Simulation summary

PBEsol predicts that monoclinic ordered PbS0.75Se0.25(010) in No. 11 (8.4-Å-thick slab) has a conduction band minimum below the vacuum level of 3.46 eV.

HSE06 predicts that rhombohedral SnZrBr6(11-20) in No. 148 (10.2-Å-thick slab) has a conduction band minimum below the vacuum level of 4.33 eV.

r2SCAN+D4 predicts that rhombohedral Ba2AuN(11-20) in No. 160 (7.9-Å-thick slab) has a conduction band minimum below the vacuum level of 1.54 eV.

rVV10 predicts that the (100) surface of SrMgZn2F8 in Cmmm (10.1 Å film) has a conduction band minimum below the vacuum level of 4.95 eV.

r2SCAN+rVV10 gives a two-dimensional structure of monoclinic Sn2HfF8 in No. 12 (2-layer-thick film) a conduction band minimum below the vacuum level of 1.98 eV.

vdW-DF2 gives tetragonal In2GaAs2Sb(100) in No. 119 (6.4-Å-thick slab) a conduction band minimum below the vacuum level of 4.76 eV.

r2SCAN gives the (010) surface of LuO2 in C2/m (3.6 Å film) a conduction band minimum below the vacuum level of 1.95 eV.

r2SCAN+D3(BJ) gives tetragonal BaAl2Te4(100) in No. 125 (8.4-Å-thick slab) a conduction band minimum below the vacuum level of 3.29 eV.